Computed values

SiO$_2$/Si(110):Ga_Si, interface site, abrupt model, 2D concentration of 1.59×10¹⁴ atoms per cm² / HSE (remark: includes band bending; an idealized interface; this method failed its lab check) / potential step from the dopant (rise of SiO2's bands against Si's): 0.23 eV